Simulation summary

Q: What does rev-vdW-DF2 give for CH2NH* → CH2N* + H* on Si-terminated TiSi(210) (b < c < a) (remark: this method missed its lab check)?
A: The activation energy from the adsorbed reactant is 0.82 eV and the saddle-point energy with respect to the gaseous reactant is -0.87 eV.

Task: estimate the r2SCAN+rVV10//rev-vdW-DF2 result for SiH2F(a) → SiHF(a) + H(a) on CoSi(100)-Co/Si (remark: the same calculation in rev-vdW-DF2 missed its lab check; the slab's lower magnetic state isn't used).
Answer: activation energy from the adsorbed reactant 0.27 eV

Task: estimate the ωB97X-D3(BJ) result for gaseous RuH(CO) (name: carbonylhydridoruthenium).
Answer: Ru-H internuclear distance 1.562 Å, Ru-C internuclear distance 1.786 Å and C–Ru–H valence angle 85 degrees

Task: estimate the DFT-HSE06 result for near-interfacial H_i defect in an a-ZrO2/a-Al2O3 stack (z = 2.2 Å into a-Al2O3 (z = 0 at interface 1), nearest bonded atoms 1 O at q = +1 and 1 Al at q = -1) (remark: one site in one model; this method missed its lab check).
Answer: E(+1/-1) − EV, with EV of amorphous ZrO2 4.05 eV, Ec − E(+1/-1), amorphous ZrO2 1.01 eV, E(+1/-1) − EV, with EV of amorphous Al2O3 4.02 eV and Ec − E(+1/-1), amorphous Al2O3 1.41 eV

Q: What does optB88-vdW//rev-vdW-DF2 give for cyclo[C(CH(CH3)2)CH2CH2C(CH3)CHCH]* → cyclo[C(CH(CH3)2)CHCH2C(CH3)CHCH]* + H* on Ru(10-11) (remark: the same calculation in rev-vdW-DF2 missed its lab check)?
A: The activation energy from the adsorbed reactant is 0.00 eV and the saddle-point energy with respect to the gaseous reactant is -2.78 eV.

Task: estimate the DD-PBE0 on HSE06 geometries result for the Ag_i defect in alpha-quartz O2Si (P3221, no. 154) (charge +2, spin 1/2, about C2 symmetry, nucleus: Si with 4 O at 1.58 to 1.69 Å, 2.89 Å from the atom with the most spin, mean of 2 alike) (remark: the isotropic part lacks core polarization).
Answer: Fermi-contact hyperfine coupling a for silicon-29 5.76 MHz and anisotropic part b of the silicon-29 hyperfine interaction (where A∥ = a + 2b) 0.38 MHz

Q: What does B2GP-PLYP-D3(BJ)//ωB97X-D3(BJ) give for the reaction GeF3Cl(g) → GeF3(g) + Cl(g) (remark: not checked against measurements)?
A: The bond cleavage energy at 0 K is 3.97 eV.

Q: What does DFT-r2SCAN give for an added Zn atom in a-Al2SiO5 (net charge +2, mean of the cells) (remark: a learned potential made the glass)?
A: The Bader charge of Zn in the initial-state minimum before the hop is 1.40 e, the net spin moment at the initial site of the migration path is 0 Bohr magnetons, the distance between Zn and the closest neighboring atom in the initial configuration for migration is 1.93 Å and the initial-state strain energy of the glass matrix for migration is 2.20 eV.

Task: estimate the DFT-r2SCAN result for the Ta_Si defect in hexagonal Si3Ti5 (P63/mcm, no. 193).
Answer: μ(Ta) 0.0 Bohr magnetons, trace of the relaxation volume tensor 8.0 Å³, shortest Ta-Ti interatomic distance 2.63 Å and shortest Ta-Si interatomic distance 2.81 Å

Task: estimate the optB88-vdW//rev-vdW-DF2 result for the reaction HCOOH* → HCOO* + H* on Rh(211) (remark: not checked against measurements).
Answer: ΔE_rxn (species adsorbed separately) -0.83 eV

Q: What does binary-encounter-Bethe (BEB) theory on Hartree-Fock orbitals with an ωB97M-V threshold give for gaseous IrMe2 (name: dimethyliridium) (remark: not checked against measurements; Hartree-Fock's electronic state may differ from DFT's)?
A: The total electron-impact ionization cross section at 50 eV is 12.3 Å², the total electron-impact ionization cross section at 70 eV is 12.8 Å², the total electron-impact ionization cross section at 100 eV is 12.4 Å², the total electron-impact ionization cross section at 200 eV is 9.81 Å², the total electron-impact ionization cross section at 500 eV is 5.77 Å² and the total electron-impact ionization cross section at 1000 eV is 3.50 Å².

Q: What does DFT-r2SCAN give for tetragonal Ge2Ir2La (P4/nmm, no. 129) (DFT-r2SCAN optimised crystal structure)?
A: The ⟨vF⟩ is 4.84 ×10⁵ m/s.

Q: What does r2SCAN+rVV10//rev-vdW-DF2 give for solid Ni(S2CNEt2)2 (molecular crystal, sp. gr. P21/c, Z(primitive) = 2) (remark: the same calculation in rev-vdW-DF2 missed its lab check on differences between like compounds)?
A: The electronic sublimation energy (no vibrational corrections) is 166.9 kJ mol⁻¹ and the molar sublimation enthalpy Δ_subH_m(298 K) is 163.8 kJ mol⁻¹.

Q: What does HSE06 on r2SCAN geometries give for an O atom (bonded to 2 In and 2 Zn; 2.44 Å from the defect) at interstitial H (charge -1; as a hydroxyl; nearest metals In at 2.5 Å, Zn at 2.6 Å, Ga at 2.6 Å, In at 2.6 Å and In at 3.0 Å) in amorphous In-Ga-Zn-O (In:Ga:Zn = 2:1:1) (remark: such values missed their lab check; a learned potential made the glass; it may ionize in a larger cell; metals trap two of the electrons, and in HSE06 such forms are almost never as stable as charge +1; includes a lasting rearrangement of the glass; the sign means little, as η is near 1)?
A: The ¹⁷O NMR quadrupolar coupling parameter C_Q is -1.62 MHz.

Q: What does ωB97M-V//ωB97X-D3(BJ) give for the gas-phase ion-pair formation e⁻ + TiCpF2 → TiF2⁺ + Cp⁻ + e⁻ (remark: not checked against measurements)?
A: The 0 K thermochemical limit for the reaction is 10.17 eV.

Q: What does ωB97M-V without VV10//ωB97X-D3(BJ) give for gaseous CCl2Br (name: bromodichloromethyl radical) (remark: not checked against measurements)?
A: The electronic contribution to the mean static polarizability is 9.48 Å³.

Task: estimate the ωB97M-V//ωB97X-D3(BJ) result for the gas-phase reaction HfF4(CO)⁻ → HfF4⁻ + CO (remark: not checked against measurements).
Answer: fragmentation energy at 0 K 1.01 eV

Task: estimate the HSE06 ΔSCF on r2SCAN geometries result for a vanadium dopant on a hafnium site in monoclinic HfO2 (P21/c, no. 14) (charge +1, atom: O with 1 V at 1.76 Å and 2 Hf at 2.23 to 2.27 Å, 1.8 Å from the defect) (remark: such values missed their lab check).
Answer: O 1s XPS chemical shift vs. the equivalent site in the defect-free crystal 1.01 eV and O 1s BE shift referenced to the mean over O sites in the pristine host 0.75 eV

Q: What does ωB97X-D3(BJ) give for the first-order saddle point on the gas-phase potential energy surface for WCl5 + Si(NH2)4 → W(NH2)Cl4 + SiCl(NH2)3 (doublet path; second reactant: a molecular model of an amino group; surface modeled: silicon nitride) (remark: another of the model's groups binds in the highest saddle, which may lie too low)?
A: The forming Si–Cl bond length is 2.44 Å and the Mayer bond order of the forming Si-Cl bond is 0.59.

Q: What does DFT-PBEsol give for Co on Si's site in PtSi (Pnma) (remark: not checked against measurements; the crystal distorts easily, so it may depend on the cell)?
A: The formation energy relative to the most stable Co site in the extreme Pt-rich limit, where a native defect has zero formation energy is 1.25 eV, the formation energy relative to the most stable Co site in the extreme Si-rich limit, where a native defect has zero formation energy is 3.18 eV and the formation energy relative to the most stable Co site, at the midpoint of the chemical potential range is 2.21 eV.

Task: estimate the ωB97X-D3(BJ) result for the reactant complex of the gas-phase protolysis Ga(C2H5)3 + HCOOH → Ga(C2H5)2(HCOO) + C2H6 (singlet).
Answer: S − S(separated reactants) at 298 K and 1 bar -163.7 J/(mol K) and Hirshfeld charge of the first reactant fragment -0.17 e

Q: What does DFT-r2SCAN give for a Zn atom (bonded to 4 O; 3.84 Å from the defect) at an O vacancy (charge +2; the missing O was bonded to 2 In and 1 Ga; nearest metals In at 2.4 Å, Ga at 2.5 Å, In at 2.6 Å, Ga at 3.2 Å and In at 3.4 Å) in low-density amorphous InGaZnO4 (5.24 g/cm³) (remark: not checked against measurements; a learned potential made the glass; without the cell's charged background, about 0.2 eV higher per unit of positive charge; with the core hole its sign may differ)?
A: The initial-state Zn 1s core-level shift (CLS) from the mean Zn binding energy in the defect-free film is 0.43 eV and the initial-state zinc 1s core-electron binding energy minus that of the same atom without the defect is 0.44 eV.

Q: What does DFT-PBEsol give for As migration by the vacancy mechanism in zinc-blende InP (F-43m) (path: the lowest for long-range travel, on P's site, paired with a vacancy of P, charge +1)?
A: The Em is 2.13 eV.

Q: What does ωB97M-V//r2SCAN+rVV10 give for the reaction O-H* + InMe3 → O-InMe2* + CH4 (first ligand exchange) on hydroxylated anatase TiO2(001) surface with a terminal OH density of 4.7 nm⁻² (in-plane supercell area 1.28 nm²) (remark: r2SCAN+rVV10 missed its lab check on barriers; other bonds change too)?
A: The reverse barrier from the adsorbed products is 1.63 eV.

Task: estimate the DFT-PBEsol result for a 2-atom iridium cluster adsorbed on the hydrogen-passivated 4H-SiC(0001) surface (one H per outermost Si) (lowest-energy configuration found, surface reaction allowed) (remark: the same calculation in r2SCAN+rVV10 missed its lab check; it reacts with the surface, and a lower structure may well be missing).
Answer: binding energy per atom relative to isolated adatoms (positive = bound) 0.47 eV, formation energy per atom relative to the bulk metal 1.98 eV and mean adsorption energy per atom relative to free atoms (positive = exothermic) 6.39 eV

Q: What does r2SCAN on r2SCAN+rVV10 geometries give for the 180° domain wall on the (11-20) plane in wurtzite Al0.500Sc0.500N (inversion domain boundary of armchair type, one random atomic arrangement on 240 sites, no configurational averaging) (remark: not checked against measurements)?
A: The DW energy is 123 mJ/m².

Task: estimate the rev-vdW-DF2//r2SCAN+rVV10 result for the reaction Hf(MeCp)2Me(OMe) → Hf(MeCp)2(OMe)* + Me* (Hf(MeCp)2Me(OMe) = methoxo(methyl)bis(methylcyclopentadienyl)hafnium) on bare copper(111) (in-plane cell area 1.48 nm²) (remark: not checked against measurements).
Answer: final-state energy with products adsorbed, relative to reactants at infinite separation -0.64 eV

Task: estimate the DFT-PBEsol result for t-ZrO2 (space group P42/nmc) co-doped with 3.12% La and 3.12% Ga on cation sites plus 1.56% compensating V_O per O site (no applied stress, one SQS realization with cell contents Zr30LaGaO63) (remark: the same calculation in r2SCAN+rVV10 missed its lab check).
Answer: E − E_Pca2_1 -12.1 meV per formula unit

Q: What does PBEsol + Boltzmann transport give for NbIr (Pmma) (remark: the same calculation in r2SCAN missed its lab check; the lattice has imaginary phonons at 295 K in one or more functionals; the mean free path is too short for Boltzmann transport to be reliable)?
A: The electrical resistivity due to phonon scattering at 673 K, current along a is 100 uOhm cm, the ρph along the b axis at 673 K is 62.9 uOhm cm, the ρph along the c axis at 673 K is 56.0 uOhm cm and the orientationally averaged phonon-limited resistivity at 673 K is 68.6 uOhm cm.

Task: estimate the binary-encounter-Bethe (BEB) theory on Hartree-Fock orbitals with an ωB97M-V threshold result for gaseous CaS (name: calcium monosulfide) (remark: not checked against measurements).
Answer: total electron-impact ionization cross section at 8 eV 1.54 Å², total electron-impact ionization cross section at 10 eV 4.27 Å², total electron-impact ionization cross section at 12 eV 6.45 Å², total electron-impact ionization cross section at 15 eV 8.78 Å², total electron-impact ionization cross section at 20 eV 11.0 Å² and total electron-impact ionization cross section at 30 eV 12.8 Å²

Q: What does r2SCAN-D4//ωB97X-D3(BJ) give for the gas-phase ion-pair formation e⁻ + GaMe(OSiMe3) → GaMe⁺ + OSiMe3⁻ + e⁻ (remark: not checked against measurements)?
A: The 0 K thermochemical limit for the reaction is 8.10 eV.

Q: What does DFT-r2SCAN give for an O atom (bonded to 1 Ga and 3 Zn; 3.17 Å from the defect) at interstitial H (charge -1; as a hydroxyl; nearest metals Ga at 2.3 Å, Zn at 2.5 Å, Ga at 2.8 Å, Zn at 2.8 Å and Ga at 2.9 Å) in amorphous In-Ga-Zn-O (In:Ga:Zn = 1:3:2) (remark: not checked against measurements; a learned potential made the glass; metals trap two of the electrons, and in HSE06 such forms are almost never as stable as charge +1; without the cell's charged background, about 0.2 eV higher per unit of positive charge; with the core hole its sign may differ)?
A: The initial-state O 1s core-level shift (CLS) from the mean O binding energy in the defect-free film is 0.14 eV and the initial-state oxygen 1s core-electron binding energy minus that of the same atom without the defect is 0.01 eV.